[PET-OMat-S (machine-learned potential)] MoCu6Al in P4/mmm: formation energy from the elements = 0.10 eV per atom
[optB86b-vdW] Y2NiZnC in P4/mmm: formation energy from the elements = -0.39 eV per atom
[r²SCAN] Mg2HgZn3S6 in #156: formation energy from the elements = -1.07 eV per atom
[r²SCAN] Sr2Mg2CdAgSn4 in #21: formation energy from the elements = -0.47 eV per atom